Calculated properties

* reaction IrCp(CO)2* + O* → Ir(CO)2* + cyclo[CH(O)CHCHCHCH]* on Ir(111) precovered with 5.0 O per nm², surface cell area 1.61 nm²: rev-vdW-DF2 (remark: the barrier may be too low, as DFT didn't follow the whole path; DFT didn't follow the whole path) Ir-C distance in the transition state (breaking bond) 2.49 Å, C-O distance in the transition state (forming bond) 1.44 Å, magnitude of the transition state's imaginary frequency (rigid slab) 139 cm-1, net Bader charge on the adsorbate in the transition state -0.28 e, zero-point correction to the forward barrier 0.01 eV